We ran RPBE on BaCu3Ga4 in P4/mmm and found that its cell volume per atom is 20.3 Å³ per atom. We ran rev-vdW-DF2 on Si2C3 in R3m and found that its cell volume per atom is 10.0 Å³ per atom.